First-principles data

Crystal & Symmetry & Case & Theory & Energy relative to the P63/m structure [meV/atom] \\
\hline
beta-Si3N4 & P63/m & started as P63 & PBE+D3(BJ) & -0.01 \\